DFT results

With DFT-LDA, we obtain for MgLi₂I₄ [#74] (remark: doubtful: it includes the strain energy of another functional's geometry) an energy per atom referenced to the Cmmm atomic arrangement of 49.96 meV per atom.

With SevenNet-0 (machine-learned potential), we obtain for TaGaO₄ [#71] an energy per atom referenced to the Cmmm atomic arrangement of 24.53 meV per atom.

Calculations on Pb₄SSeTe₂ [#10] with r²SCAN yield an energy per atom referenced to the Cmmm atomic arrangement of -42.61 meV per atom.

With PET-OMat-S (machine-learned potential), we obtain for SnCdPb₂Te₄ [#74] (ordered Imma structure with 46% unlike-atom pairs) an energy per atom referenced to the Cmmm atomic arrangement of -11.53 meV per atom.